formula & space group & theory & remark & result \\
\hline
CaLa$_{12}$Ni$_6$ & Im$\bar{3}$ & r2SCAN+rVV10 & - & magnetic moment 0.1 μB/atom \\
alpha-P4S4 & C2/c & DD-RSH-CAM & - & calculated band gap 3.5 eV \\
CaMn$_3$O$_{12}$Sr$_3$Ti & Pma2 & hybrid DFT (HSE06) & - & largest atomic moment 2.53 μB; magnetisation 0.00 T; lead of parallel spins over the best other order -56 meV per magnetic atom \\
AlIn$_4$Zr$_5$ & P4/mmm & r2SCAN+rVV10 & - & elongation of the equilibrium shape 1.19; flatness of the equilibrium shape 1; mean surface energy of the equilibrium shape 1.62 J/m²; formation energy of a 5 nm particle -0.180 eV per atom; sphericity of the equilibrium shape 0.92 \\
Fe$_4$Ni$_5$ & I4/mmm & DFT (r2SCAN) & - & elongation of the equilibrium shape 1; flatness of the equilibrium shape 1; share of the equilibrium shape on its main form of face 51 %; mean surface energy of the equilibrium shape 2.327 J/m²; formation energy of a 5 nm particle 0.125 eV per atom; sphericity of the equilibrium shape 0.95 \\
Ca2MnAlO5 & Ima2 & DFT (r2SCAN) & the magnetic order is undecided & magnetic moment 0.4 μB/atom \\
FeIn$_3$(101) slab & P4$_2$/mnm & r2SCAN+rVV10 & - & surface energy 0.9 J/m2 \\
CeLiO$_3$Rb & Cmcm & DFT (r2SCAN) & - & depth of the self-trapped hole's level 1.18 eV; hole self-trapping energy 0.40 eV; depth of the level of a hole self-trapped on O 1.18 eV \\